Computed values

Sc(Si)-C(i) in 4H-SiC [P6_3mc, hexagonal] (4H polytype, charge -2, spin 1/2, on the quasi-cubic site of Si, about Cs symmetry, nucleus: Si with 5 C at 1.86 to 1.94 Å, 1.86 Å from the atom with the most spin) was studied in PBEsol on HSE06 geometries (remark: the isotropic part lacks core polarization), where its isotropic ²⁹Si hyperfine coupling a equals 18.1 MHz and its axial ²⁹Si hyperfine coupling b (A∥ = a + 2b) equals -1.11 MHz.